Calculated properties

transition-state theory on r2SCAN+rVV10 (no better than guessing on published processes) run on bare (001)-oriented C54 TiSi2 compared to amorphous HfO2 having 6.7 OH sites per square nanometer, initial uptake of tetrakis(dimethylamido)hafnium after the inhibitor 3-hexyne (100 Pa; a layer with a one-molecule gap in each cell wherever it stays), 10 Pa precursor partial pressure (remark: this method missed its lab check on sticking probabilities; first steps on ideal surfaces, not a film's selectivity; one patch of a glass that a learned potential made; the slab has a lower form; this approach missed its lab check on selectivity; uptake on TiSi2(001) is rough) finished: log₁₀ of the uptake-rate ratio of TiSi2(001) to HfO2 at 250 °C = -5.9, log₁₀ of the uptake-rate ratio of TiSi2(001) to HfO2 at 350 °C = -6.7